vacant O site near the boundary between non-crystalline SiO2 and non-crystalline InGaZnO4, in the amorphous SiO2, 5.6 Å away from interface 1
functional: hybrid DFT (HSE06)
remark: one site in one model; one charge is only metastable; a lower state of another sort isn't counted; this method missed its lab check
+2/+1 trap level above the valence band edge of amorphous InGaZnO4: 3.46 eV

V_O + NH complex near the a-Al2O3/a-InGaZnO4 interface, in the amorphous InGaZnO4, 6.4 Å away from interface 1
functional: DFT (r2SCAN)
remark: one site in one model; a metastable level in HSE06; the glass itself may hold the carrier; the passivant doesn't stay bonded at the defect; the defect moves or rebonds away from this site; includes a wider rearrangement of the stack; an unsure charge correction; its depth differs with its charge; the same calculation in HSE06 missed its lab check
+6/+5 trap level above the valence band edge of amorphous InGaZnO4: 0.14 eV